| compound | space group | system | method | remark | result |
|---|---|---|---|---|---|
| SrCu2SiS4 | I-42m | - | DFT-PBEsol | doubtful | CBM effective mass 0.50 m_e |
| KTaAs2 | I-42d, no. 122 | - | evGW0@r²SCAN | - | calculated band gap 1.19 eV |
| MgInP | P3m1, no. 156 | - | N12 | - | calculated band gap 0.00 eV |
| Cs2TeCl4Br2 | I4/mmm | - | r²SCAN+D3(BJ)-ATM | - | formation energy from the elements -1.54 eV atom⁻¹ |
| Cs4RbCuO2Se | P4/mmm, no. 123 | - | mBEEF | - | formation energy from the elements -1.18 eV atom⁻¹ |
| TiPdSi | Pnma, no. 62 | - | PET-OMAD-S (machine-learned potential) | - | V/N 14.5 A^3/atom |
| MgHgTe2 | I-42d | - | DFT-PBEsol | - | lowest ω_opt(Γ) (< 0 if imaginary) 25.54 cm^-1 |
| CoAgTe4 | P2/m, no. 10 | at p = 1 GPa | hybrid DFT (HSE06) | without LO-TO splitting | ω_max(Γ) 260 cm^-1 |
| SrCa3Rh6Mg2 | R3m | - | rev-vdW-DF2 | - | calculated band gap 0.00 eV |
| Al4N3P | P3m1, no. 156 | at p = 9 GPa | DFT-PBEsol | - | V/N 11.8 A^3/atom |
| Li2AlInSeS3 | P1 | - | r²SCAN+D4 | - | CBM effective mass 0.37 m_e |
| HfZrO4 | Cmmm, no. 65 | under biaxial strain of +0.5% in the (100) plane | DFT-PBEsol | - | calculated band gap 3.65 eV |
| rhombohedral β-CuCNS | - | - | DFT-PBEsol | doubtful: two programs disagree under PBEsol | average lattice thermal conductivity at 300 K 4.523 W/m-K; lattice thermal conductivity perpendicular to the c axis at 300 K 3.386 W/m-K; lattice thermal conductivity parallel to c (300 K) 6.797 W/m-K; κl,avg (300 K, no isotope scattering) 4.541 W/m-K |
| Hg4As5P3 | P1 | - | HISS | doubtful | hole effective mass (harmonic mean over directions) 0.494 m_e |
| La2AgGa3 | Cm, no. 8 | - | DFT-PBEsol | without LO-TO splitting | ω_max(Γ) 197 cm^-1 |
| La2GaAl2Sn | Amm2, no. 38 | - | hybrid DFT (HSE06) | - | calculated band gap 0.00 eV |